Simulation summary

## P4/mmm TiAlN2(001) [rock salt (100)] on P21/c As2S3(010)
r2SCAN+rVV10 with HSE06 band edges results
remark: this method failed a lab check: a barrier's change between two metals on one substrate
electron Schottky barrier: 1.36 eV
hole Schottky barrier: 1.34 eV